Calculated properties

Zn3Ge2Te6 (P3m1) by r2SCAN+rVV10 => magnetic moment 0.00 μB per atom
BaSrPd (R3m, rhombohedral) by r2SCAN+rVV10 => magnetic moment 0.00 μB per atom
KSbS2 (P2/c) by DFT-PBEsol => magnetic moment 0.00 μB per atom
LuIr3Sn2 (P6mm, hexagonal) by DFT-r2SCAN => magnetic moment 0.00 μB per atom